Crystal & Symmetry & Case & Method & Remark & Result \\
\hline
rhombohedral SrRuO$_{3}$ (SRO) & R$\bar{3}$c, No. 167 & (0001) surface, outermost layer half a plane of Ru, subsurface SrO$_{3}$ & r²SCAN & - & moment within spheres of topmost atoms (Ru) 0.50 μB \\
Cu3SnF8 & C222 & (001) surface, ending in half a plane of CuF2 over Cu & r²SCAN & - & moment within spheres of topmost atoms (Cu) 0.37 μB \\
Heusler SnVCo$_{2}$ & - & (100) surface, outermost layer half a plane of Co, subsurface VSn & r²SCAN & - & moment within spheres of topmost atoms (Co) 0.77 μB; moment within spheres of topmost atoms (V) 1.02 μB \\
1T-lithium vanadium disulfide & - & (10$\bar{1}$1) surface, outermost layer half a plane of Li, subsurface S & r²SCAN & - & moment within spheres of topmost atoms (V) 1.26 μB \\
triclinic silver platinum fluoride AgPtF$_{6}$ & P$\bar{1}$, No. 2 & (10$\bar{1}$) surface, outermost layer half a plane of F, subsurface F & r²SCAN & - & moment within spheres of topmost atoms (Ag) 0.40 μB \\
monoclinic strontium lanthanum iridium oxide SrLa$_{2}$IrO$_{6}$ & P2$_{1}$/c, No. 14 & (10$\bar{1}$) surface, outermost layer O, subsurface O and O & r²SCAN & - & moment within spheres of topmost atoms (Ir) 0.42 μB \\
triclinic calcium vanadium oxide CaVO$_{3}$ & P$\bar{1}$, No. 2 & (001) surface, outermost layer Ca, subsurface 3 O & r²SCAN+U & - & moment within spheres of topmost atoms (V) 0.76 μB \\
tetragonal calcium manganese iron phosphide CaMnFeP$_{2}$ & I$\bar{4}$m2, No. 119 & (001) surface, outermost layer half a plane of Ca, subsurface P & r²SCAN & - & moment within spheres of topmost atoms (Fe) 2.45 μB; moment within spheres of topmost atoms (Mn) 3.27 μB \\
tetragonal Mo$_{2}$FeB$_{2}$ (molybdenum iron boride) & P4/mbm, No. 127 & (100) surface, outermost layer half a plane of Fe, subsurface B & r²SCAN & - & moment within spheres of topmost atoms (Fe) 3.04 μB \\
orthorhombic PrCoGa intermetallic & Pnma, No. 62 & (001) surface, outermost layer Pr, subsurface Ga & r²SCAN & 4f moments left out & moment within spheres of topmost atoms (Co) 1.36 μB \\
monoclinic strontium iridium oxide SrIrO$_{4}$ & C2/c, No. 15 & (010) surface, outermost layer SrO$_{2}$, subsurface Ir & r²SCAN & - & moment within spheres of topmost atoms (O) 0.42 μB; moment within spheres of topmost atoms (Ir) 0.91 μB \\
orthorhombic yttrium chromium boride YCrB$_{4}$ & Pbam, No. 55 & (100) surface, outermost layer B (out of YCrB$_{2}$), subsurface B, YCrB (out of YCrB$_{2}$) and B & r²SCAN & - & moment within spheres of topmost atoms (Cr) 1.22 μB \\